First-principles data

[ωB97M-V//r²SCAN+rVV10] Si(111) covered by 1 ML H (one per top Si atom), etch step (*Si)SiH2(OH) + HF(g) → *SiH + SiH2F(OH)(g) (HF breaking the last Si-Si back bond), surface unit cell of 1.15 nm² (remark: not checked against measurements): adsorption energy before reaction (negative if bound) = -0.40 eV, reaction energy (from the separated reactants to the separated products) = -1.31 eV, reaction energy (from the separated reactants to the adsorbed products, before desorption) = -1.52 eV, desorption energy of the gaseous product = 0.21 eV